Calculated properties

r2SCAN meta-GGA run on non-crystalline Ga-Zn oxide of metal composition Ga:Zn = 2:1, Ga atom (bonded to 6 O; 3.76 Å from the defect) at an O vacancy (charge +2; the missing O was bonded to 2 Ga and 2 Zn; nearest metals Ga at 2.2 Å, Zn at 2.4 Å, Ga at 2.4 Å, Zn at 2.7 Å and Zn at 2.8 Å) (remark: not checked against measurements; a learned potential made the glass; without the cell's charged background, about 0.2 eV higher per unit of positive charge; with the core hole its sign may differ) finished: initial-state Ga 1s binding-energy shift (relative to its element's mean in the defect-free film) = -0.40 eV, initial-state Ga 1s binding-energy shift (relative to the same atom without the defect) = 0.05 eV
r2SCAN meta-GGA run on non-crystalline Ga-Zn oxide of metal composition Ga:Zn = 5:1, Ga atom (bonded to 4 O; 3.34 Å from the defect) at an O vacancy holding two H (charge 0; as two H on metals; the missing O was bonded to 2 Ga and 1 Zn; nearest metals Ga at 1.7 Å, Ga at 1.9 Å, Zn at 2.0 Å, Ga at 3.0 Å and Ga at 3.2 Å) (remark: not checked against measurements; a learned potential made the glass; with the core hole its sign may differ) finished: initial-state Ga 1s binding-energy shift (relative to its element's mean in the defect-free film) = -0.18 eV, initial-state Ga 1s binding-energy shift (relative to the same atom without the defect) = 0.06 eV
r2SCAN meta-GGA run on a-In–Ga–Zn–O with cation ratio In:Ga:Zn = 1:4:1, Ga atom (bonded to 4 O; 3.36 Å from the defect) at interstitial H (charge -1; as H on metal; nearest metals Ga at 1.7 Å, Zn at 1.9 Å, Ga at 2.5 Å, Ga at 2.6 Å and Ga at 3.2 Å) (remark: not checked against measurements; a learned potential made the glass; usually not the lowest form at this charge; without the cell's charged background, about 0.2 eV higher per unit of positive charge; with the core hole its sign may differ) finished: initial-state Ga 1s binding-energy shift (relative to its element's mean in the defect-free film) = -0.17 eV, initial-state Ga 1s binding-energy shift (relative to the same atom without the defect) = -0.13 eV
r2SCAN meta-GGA run on amorphous Ga2O3, Ga atom (bonded to 4 O; 3.45 Å from the defect) at an O vacancy holding two H (charge +2; as one H on metal and a hydroxyl; the missing O was bonded to 3 Ga; nearest metals Ga at 1.7 Å, Ga at 2.1 Å, Ga at 2.9 Å, Ga at 3.3 Å and Ga at 3.4 Å) (remark: not checked against measurements; a learned potential made the glass; without the cell's charged background, about 0.2 eV higher per unit of positive charge; with the core hole its sign may differ) finished: initial-state Ga 1s binding-energy shift (relative to its element's mean in the defect-free film) = -0.28 eV, initial-state Ga 1s binding-energy shift (relative to the same atom without the defect) = -0.29 eV
r2SCAN meta-GGA run on a-In–Ga–Zn–O with cation ratio In:Ga:Zn = 3:1:1, Ga atom (bonded to 4 O; 3.75 Å from the defect) at an O vacancy (charge +2; the missing O was bonded to 3 In and 1 Zn; nearest metals Zn at 2.1 Å, In at 2.3 Å, In at 2.4 Å, In at 2.6 Å and Ga at 3.8 Å) (remark: not checked against measurements; a learned potential made the glass; without the cell's charged background, about 0.2 eV higher per unit of positive charge; with the core hole its sign may differ) finished: initial-state Ga 1s binding-energy shift (relative to its element's mean in the defect-free film) = 0.39 eV, initial-state Ga 1s binding-energy shift (relative to the same atom without the defect) = 0.57 eV
r2SCAN meta-GGA run on amorphous-phase InGaZnO₄, Ga atom (bonded to 5 O; 3.59 Å from the defect) at an O vacancy holding one H (charge -1; as H on metal; the missing O was bonded to 2 In and 1 Zn; nearest metals In at 1.8 Å, In at 1.9 Å, Zn at 2.2 Å, Ga at 2.8 Å and Ga at 3.0 Å) (remark: not checked against measurements; a learned potential made the glass; the structure isn't a minimum in HSE06; it may ionize in a larger cell; metals trap two of the electrons, and in HSE06 such forms are almost never as stable as charge +1; without the cell's charged background, about 0.2 eV higher per unit of positive charge; with the core hole its sign may differ) finished: initial-state Ga 1s binding-energy shift (relative to its element's mean in the defect-free film) = -0.28 eV, initial-state Ga 1s binding-energy shift (relative to the same atom without the defect) = -0.11 eV
r2SCAN meta-GGA run on amorphous In-Ga oxide (In:Ga = 1:5), Ga atom (bonded to 5 O; to 4 O without the defect; 2.23 Å from the defect) at interstitial H (charge -1; as a hydroxyl; nearest metals Ga at 2.2 Å, Ga at 2.3 Å, Ga at 2.3 Å, Ga at 2.6 Å and Ga at 2.7 Å) (remark: not checked against measurements; a learned potential made the glass; metals trap two of the electrons, and in HSE06 such forms are almost never as stable as charge +1; includes a lasting rearrangement of the glass; without the cell's charged background, about 0.2 eV higher per unit of positive charge; with the core hole its sign may differ) finished: initial-state Ga 1s binding-energy shift (relative to its element's mean in the defect-free film) = -0.23 eV, initial-state Ga 1s binding-energy shift (relative to the same atom without the defect) = -0.15 eV
r2SCAN meta-GGA run on amorphous Ga-Zn oxide (Ga:Zn = 1:1), Ga atom (neighbours O at 1.82, 1.87, 1.88, 2.08 and 2.28 Å; nearest metal Zn at 2.90 Å; 2.42 Å from the defect) at interstitial H (charge +1; as a hydroxyl; nearest metals Zn at 2.4 Å, Ga at 2.4 Å, Zn at 2.4 Å, Ga at 2.6 Å and Zn at 3.0 Å) (remark: not checked against measurements; a learned potential made the glass; without the cell's charged background, about 0.2 eV higher per unit of positive charge; with the core hole its sign may differ) finished: initial-state Ga 1s binding-energy shift (relative to its element's mean in the defect-free film) = 0.79 eV, initial-state Ga 1s binding-energy shift (relative to the same atom without the defect) = 0.55 eV
r2SCAN meta-GGA run on a-In–Ga–Zn–O with cation ratio In:Ga:Zn = 1:1:2, Ga atom (bonded to 4 O; 2.30 Å from the defect) at an O vacancy with one H 3.7 Å away (charge -1; as H on metal; the missing O was bonded to 2 Ga and 1 Zn; the metals nearest to the vacant site are Zn at 1.4 Å, In at 1.9 Å, Zn at 2.3 Å, Ga at 3.0 Å and Zn at 3.3 Å) (remark: not checked against measurements; a learned potential made the glass; metals trap two of the electrons, and in HSE06 such forms are almost never as stable as charge +1; without the cell's charged background, about 0.2 eV higher per unit of positive charge; with the core hole its sign may differ) finished: initial-state Ga 1s binding-energy shift (relative to its element's mean in the defect-free film) = -0.09 eV, initial-state Ga 1s binding-energy shift (relative to the same atom without the defect) = 0.17 eV
r2SCAN meta-GGA run on a-In–Ga–Zn–O with cation ratio In:Ga:Zn = 1:3:2, Ga atom (bonded to 5 O; to 4 O without the defect; 3.33 Å from the defect) at an O vacancy (charge 0; the missing O was bonded to 1 In and 2 Ga; nearest metals Ga at 1.8 Å, In at 1.8 Å, Ga at 2.8 Å, Ga at 3.3 Å and Zn at 3.3 Å) (remark: not checked against measurements; a learned potential made the glass; with the core hole its sign may differ) finished: initial-state Ga 1s binding-energy shift (relative to its element's mean in the defect-free film) = -0.05 eV, initial-state Ga 1s binding-energy shift (relative to the same atom without the defect) = -0.06 eV
r2SCAN meta-GGA run on a-In–Ga–Zn–O with cation ratio In:Ga:Zn = 2:3:1, Ga atom (bonded to 5 O; 3.33 Å from the defect) at interstitial H (charge -1; as H on metal; nearest metals In at 1.7 Å, In at 3.0 Å, Ga at 3.1 Å, Ga at 3.3 Å and Ga at 3.6 Å) (remark: not checked against measurements; a learned potential made the glass; usually not the lowest form at this charge; without the cell's charged background, about 0.2 eV higher per unit of positive charge; with the core hole its sign may differ) finished: initial-state Ga 1s binding-energy shift (relative to its element's mean in the defect-free film) = -0.51 eV, initial-state Ga 1s binding-energy shift (relative to the same atom without the defect) = -0.05 eV
r2SCAN meta-GGA run on amorphous In-Ga-Zn oxide (In:Ga:Zn = 2:1:2), Ga atom (bonded to 4 O; 3.16 Å from the defect) at two interstitial H from a split H2 (charge 0; as one H on metal and a hydroxyl; the metals nearest to either H are Zn at 1.6 Å, In at 2.7 Å, In at 2.8 Å, Zn at 2.8 Å and In at 3.1 Å) (remark: not checked against measurements; a learned potential made the glass; with the core hole its sign may differ) finished: initial-state Ga 1s binding-energy shift (relative to its element's mean in the defect-free film) = 0.04 eV, initial-state Ga 1s binding-energy shift (relative to the same atom without the defect) = 0.05 eV